Computed values

Crystal  Space group  Case  Theory  Remark  Result
VCsSSe2(010)  P-1  13.1 Å thick layer  PBEsol  -  D(E) averaged from about 0.2 eV below to about 0.2 eV above E_F 0.425 states/eV per atom; largest atomic spin magnetic moment 0.000 Bohr magnetons
Ir4Fe3Cr(100)  I4/mmm  9.3 Å thick layer  r2SCAN  doubtful: the cells may be in different spin or electronic states, so their differences needn't come from the stated change  D(E) averaged from about 0.2 eV below to about 0.2 eV above E_F 1.028 states/eV per atom; spin polarization ratio near the Fermi energy 5.85 %
YGa3Al2  P-3m1  (10-10) surface, 11.7 Å film  MS0  -  D(E) averaged from about 0.2 eV below to about 0.2 eV above E_F 0.388 states/eV per atom
IrRh3  Pmmm  (110) surface, 4.4 Å film  r2SCAN  doubtful  D(E) averaged from about 0.2 eV below to about 0.2 eV above E_F 1.557 states/eV per atom
In2Ti6N  Fm-3m  -  PBEsol  -  D(E) averaged from about 0.2 eV below to about 0.2 eV above E_F 1.469 states/eV per atom; elastic constant C11 136.3 GPa; elastic constant C12 141.3 GPa; elastic constant C44 79.67 GPa
InAgCa2(110)  Fm-3m  10.5 Å thick layer  LDA  -  D(E) averaged from about 0.2 eV below to about 0.2 eV above E_F 0.757 states/eV per atom
NiVGe(010)  P2_1/m  8.1 Å thick layer  r2SCAN  -  D(E) averaged from about 0.2 eV below to about 0.2 eV above E_F 0.837 states/eV per atom
AgCu2  I4/mmm  (110) surface, 9.6 Å film  mBEEF  -  D(E) averaged from about 0.2 eV below to about 0.2 eV above E_F 0.253 states/eV per atom
ZnTi2Ge3  -  (110) film, approximately 8 Å thick, indexed in the ordered unit cell, with Mn on the outermost Ti sites  r2SCAN  -  D(E) averaged from about 0.2 eV below to about 0.2 eV above E_F 0.493 states/eV per atom; spin polarization ratio near the Fermi energy -13.49 %; largest atomic spin magnetic moment 4.039 Bohr magnetons
OsCeSi3(100)  I4mm  8.3 Å thick layer  HSE06  -  D(E) averaged from about 0.2 eV below to about 0.2 eV above E_F 0.546 states/eV per atom
IrZr2(101)  I4/mcm  4.3 Å thick layer  LDA  -  D(E) averaged from about 0.2 eV below to about 0.2 eV above E_F 1.320 states/eV per atom
YNiZn3  P21/m  (010) surface, 8.0 Å film  HISS  -  D(E) averaged from about 0.2 eV below to about 0.2 eV above E_F 0.386 states/eV per atom
RuTa4(100)  I4/m  3.6 Å thick layer  HSE12s  -  D(E) averaged from about 0.2 eV below to about 0.2 eV above E_F 0.703 states/eV per atom
Al2RhRu  Fm-3m  -  HSEsol  -  D(E) averaged from about 0.2 eV below to about 0.2 eV above E_F 0.206 states/eV per atom; Fermi velocity averaged over the Fermi surface 10.99 10⁵ m/s
AgRuZrSc(110)  P4mm  9.0 Å thick layer  PBEsol  -  D(E) averaged from about 0.2 eV below to about 0.2 eV above E_F 0.733 states/eV per atom
PdPt5(110)  P4/mmm  5.9 Å thick layer  PBEsol  -  D(E) averaged from about 0.2 eV below to about 0.2 eV above E_F 1.847 states/eV per atom